When the Cl2 + bare siloxane-terminated α-quartz SiO2(0001) system (molecular adsorption, coverage 0.70 nm⁻²) is calculated with r²SCAN+rVV10, the min. nonbonded d(Cl···O), Cl in adsorbate, O in surface is 3.39 Å and the largest-magnitude change in Cl-Cl bond length on adsorption (signed) is -0.001 Å.